Within rev-vdW-DF2//r2SCAN+rVV10, the reaction SiCl4 → SiCl3* + Cl* (dissociative adsorption) on bare Si(100), with buckled dimers (p(2×2)) (1.18 nm² cell) (remark: r2SCAN+rVV10 missed its lab check on barriers) is found to have an energy barrier relative to the adsorbed reactants of 0.11 eV, an ETS relative to the separated reactants of -0.36 eV, an Ea,rev of 1.84 eV and a maximum cumulative rise in energy from any state to a later one on the reaction profile, net of any dips of 0.11 eV.
The reaction O-[C4H12NSi]* + Hf(OtBu)4 → O-Hf(OtBu)3* + [C4H12NSi]OtBu (Hf(OtBu)4 = tetrakis(tert-butoxo)hafnium) at a full inhibitor layer of bis(dimethylamino)dimethylsilane (bound by SiMe2(NMe2)2 + H* → SiC4H12N* + C2H7N; 2.1 per nm²), less one molecule per cell, on a-SiO2 with a surface OH coverage of 4.1 per nm² (1.45 nm² cell) was studied in rev-vdW-DF2//r2SCAN+rVV10 (remark: not checked against measurements; crowded by its periodic images; from a constrained structure, not a true saddle; one patch of a glass that a learned potential made; the reference layer relaxed to a lower form; the slab has a lower form), where its activation energy from the adsorbed state equals 2.03 eV.
The reaction SiMe2(NMe2)2 → C6H17N2Si* + H* (by C-H scission; SiMe2(NMe2)2 = bis(dimethylamino)dimethylsilane) on pristine Ru(0001) (1.01 nm² cell) was studied in r2SCAN+rVV10 (remark: this method missed its lab check on barriers), where its activation energy from the adsorbed state equals 0.23 eV and its TS energy relative to separated reactants equals -1.84 eV.
Within RPBE//r2SCAN+rVV10, the reaction SiH3Cl(g) → SiH2Cl* + H* (dissociative adsorption; SiH2Cl goes to the Ge atom and H to the Si atom) at neighbouring atoms of two dimers in one row (bare Si and bare Ge) on clean Si(001)-(2×1) (2.36 nm² cell) (remark: r2SCAN+rVV10 missed its lab check on barriers; a state with two lone dangling bonds may have a lower, spin-polarized form) is found to have an activation barrier relative to the adsorbed state of 0.37 eV, a transition state energy with respect to the isolated reactants of 0.52 eV, an Ea,rev of 1.48 eV and a maximum uphill energy along the reaction pathway, from any state to any later one of 0.52 eV.
The etch step (*N)2(*NH)SiBr + HF(g) + H2O(g) → (*N)2(*NH)SiF + HBr(g) + H2O(g) (HF replacing Br, with H2O as the proton's relay) on β-phase Si3N4 (0001) surface functionalized with NH2 at 6.0 groups/nm² and NH at 6.0 groups/nm² (1.50 nm² cell) was studied in HSE06-D3(BJ)//r2SCAN+rVV10 with a ωB97M-V cluster correction (remark: r2SCAN+rVV10 missed its lab check on barriers; a higher saddle may lie on the way; the saddle covers only part of the step), where its activation barrier relative to the adsorbed reactants equals 1.64 eV, its barrier height relative to the separated reactants equals 0.55 eV and its backward activation energy Ea,b (adsorbed products as reference) equals 1.73 eV.
Within r2SCAN+rVV10, the reaction O-H* + HfCp2Me2 → O-Hf(C5H5)Me2* + CpH (HfCp2Me2 = bis(cyclopentadienyl)dimethylhafnium) on a-TiO2 with a surface OH coverage of 4.1 per nm² (1.46 nm² cell) (remark: this method missed its lab check on barriers; one patch of a glass that a learned potential made) is found to have an activation energy from the adsorbed state of 1.16 eV and a TS energy relative to separated reactants of 0.07 eV.
The reaction Ru(EtCp)(dmpd) → C14H19Ru* + H* (by C-H scission, with the H going to the surface's N; Ru(EtCp)(dmpd) = (2,4-dimethylpentadienyl)(ethylcyclopentadienyl)ruthenium) on clean TiN(100) (1.16 nm² cell) was studied in optB88-vdW//r2SCAN+rVV10 (remark: r2SCAN+rVV10 missed its lab check on barriers), where its activation energy from the adsorbed state equals 1.19 eV and its TS energy relative to separated reactants equals 0.00 eV.
Within ωB97M-V//r2SCAN+rVV10, the reaction H2(g) + Cl* → H* + HCl(g) (exchange with a surface group; the two bonds swap partners) at a surface Ge atom on Cl-passivated Ge(110) (1.36 nm² cell) (remark: not checked against measurements; a higher saddle may lie on the way; includes the strain of a crowded layer) is found to have an activation barrier relative to the adsorbed state of 2.05 eV, a transition state energy with respect to the isolated reactants of 1.99 eV and an energy barrier of the reverse surface reaction, from adsorbed products of 2.08 eV.
The etch step SOCl2(g) → Cl (on 1 Hf) + SOCl (on 1 Hf and 1 O) (SOCl2 breaking its S-Cl bond) on adsorbate-free amorphous HfO2 (1.19 nm² cell) was studied in RPBE//r2SCAN+rVV10 (remark: not checked against measurements; one patch of a glass that a learned potential made), where its activation barrier relative to the adsorbed state equals 0.49 eV, its TS energy relative to separated reactants equals 0.13 eV and its reverse reaction barrier equals 1.20 eV.
Within r2SCAN+rVV10, the reaction Pt(MeCp)Me3 → C9H15Pt* + H* (dissociative adsorption) on Ir(111), with a quarter layer of O in fcc hollows (2×2) (1.02 nm² cell) (remark: this method missed its lab check on barriers) is found to have an activation barrier relative to the adsorbed state of 1.01 eV, a transition state energy with respect to the isolated reactants of -0.44 eV, an Ea,rev of 0.42 eV and a maximum uphill energy along the reaction pathway, from any state to any later one of 1.01 eV.